Simulation summary

Q: What does r²SCAN+rVV10 give for a neutral Ba-on-La antisite defect in BaLa2RuO6 [R-3] (relative to the pure elements, supercell of 40 atoms) (remark: doubtful: it includes the strain energy of another functional's geometry)?
A: The E_f is 1.78 eV.

Q: What does DFT-PBEsol give for a neutral vacant Sc site in ScTiSnN [P-3m1] (relative to the pure elements, supercell of 32 atoms)?
A: The E_f is 3.61 eV.

Task: estimate the mBEEF result for a neutral H interstitial defect in Ta2AlC [R3m] (relative to the pure elements, supercell of 28 atoms) (remark: doubtful: it includes the strain energy of another functional's geometry).
Answer: E_f 0.26 eV

Q: What does optB88-vdW give for a neutral vacant N site (site 2 of 4) in V3Mo5N8 [P2/m] (relative to the pure elements, supercell of 32 atoms) (remark: doubtful: it includes the strain energy of another functional's geometry)?
A: The E_f is 2.43 eV.

Q: What does SCAN+rVV10 give for a neutral Cu interstitial defect in Pb6STe5 [P-1] (relative to the pure elements, supercell of 24 atoms) (remark: doubtful: it includes the strain energy of another functional's geometry)?
A: The E_f is 1.06 eV.

Q: What does DFT-HSE06 give for a neutral Na-on-Ag antisite defect in Na4Ag2PSb [Amm2] (relative to the pure elements, supercell of 32 atoms) (remark: doubtful: it includes the strain energy of another functional's geometry)?
A: The E_f is 0.42 eV.

Q: What does TM give for a neutral O interstitial defect in Ge3Si7C2 [P3m1] (relative to the pure elements, supercell of 36 atoms) (remark: doubtful: it includes the strain energy of another functional's geometry)?
A: The E_f is -3.50 eV.

Task: estimate the DFT-PBEsol result for a neutral vacant Na site in NaLiNb2Se4 [P-3m1] (relative to the pure elements, supercell of 32 atoms).
Answer: E_f 1.00 eV

Q: What does optB86b-vdW give for a neutral vacant Sn site in Pd9Sn2Bi [P4/mmm] (relative to the pure elements, supercell of 24 atoms)?
A: The E_f is 3.47 eV.

Task: estimate the DFT-r2SCAN result for a neutral W vacancy (site 1 of 2) in W2TiSi2C5 [P3m1] (40-atom cell, from the pure elements).
Answer: E_f 2.06 eV

Task: estimate the DFT-HSE06 result for a neutral As-on-P antisite defect (site 3 of 4) in InGa5P4As2 [Cm] (relative to the pure elements, supercell of 36 atoms) (remark: doubtful: it includes the strain energy of another functional's geometry).
Answer: E_f 0.10 eV

Task: estimate the rVV10 result for a neutral vacant Ca site in Ca2HgI4 [R-3m] (relative to the pure elements, supercell of 28 atoms).
Answer: E_f 5.37 eV